{"formula": "ordered CdTe0.8S0.2", "sg": "R3m", "case": "300 K", "xc": "r²SCAN+rVV10", "single-grain lattice thermal conductivity κ_l (a axis, 100 nm grain) [W/mK]": 1.8, "lattice contribution to the thermal conductivity along b within one grain of size 100 nm [W/mK]": 1.8, "κ_L ∥ c (within one 100 nm grain) [W/mK]": 1.4}
{"formula": "Fe2BP3O12", "sg": "P63/m", "xc": "r²SCAN+U and HSE06", "wavenumber of the highest-lying longitudinal polar phonon [1/cm]": 1464}
{"formula": "bismuth niobate (BiNbO4)", "sg": "Cmc21", "case": "mobile holes (h⁺)", "xc": "r²SCAN+SOC", "Seebeck coefficient at room temperature and a carrier concentration of 1e+18 cm⁻³ [uV/K]": 671, "Seebeck coefficient at room temperature and a carrier concentration of 1e+19 cm⁻³ [uV/K]": 473, "Seebeck coefficient at room temperature and a carrier concentration of 1e+20 cm⁻³ [uV/K]": 279, "Seebeck coefficient at room temperature and a carrier concentration of 1e+21 cm⁻³ [uV/K]": 123}
{"formula": "indium(III) telluride (In2Te3)", "sg": "Imm2", "case": "electron carriers", "xc": "HSE06+SOC", "peak thermoelectric power factor per relaxation time at room temperature [×10¹⁰ W/(m K² s)]": 14, "peak thermoelectric power factor per relaxation time at 600 K [×10¹⁰ W/(m K² s)]": 43, "peak thermoelectric power factor per relaxation time at 900 K [×10¹⁰ W/(m K² s)]": 75}
{"formula": "cadmium sulphide (CdS)", "sg": "R3m", "case": "mobile holes (h⁺)", "xc": "HSE06+SOC", "Seebeck coefficient at room temperature and a carrier concentration of 1e+18 cm⁻³ [uV/K]": 564, "Seebeck coefficient at room temperature and a carrier concentration of 1e+19 cm⁻³ [uV/K]": 368, "Seebeck coefficient at room temperature and a carrier concentration of 1e+20 cm⁻³ [uV/K]": 190, "Seebeck coefficient at room temperature and a carrier concentration of 1e+21 cm⁻³ [uV/K]": 62}
{"formula": "Cu2HgGeTe2Se2", "sg": "C2", "case": "electron carriers", "xc": "HSE06+SOC", "Seebeck coefficient at 900 K and a carrier concentration of 1e+18 cm⁻³ [uV/K]": -223, "Seebeck coefficient at 900 K and a carrier concentration of 1e+19 cm⁻³ [uV/K]": -255, "Seebeck coefficient at 900 K and a carrier concentration of 1e+20 cm⁻³ [uV/K]": -133}
{"formula": "Ba4SbAsO", "sg": "I4mm", "case": "300 K", "xc": "r²SCAN+rVV10", "lattice thermal conductivity along the a axis [W/mK]": 0.94, "κ_L,b [W/mK]": 0.94, "phonon thermal conductivity parallel to c [W/mK]": 0.66}
{"formula": "MgBeSe2", "sg": "Cm", "xc": "r2SCAN", "wavenumber of the highest-lying longitudinal polar phonon [1/cm]": 521}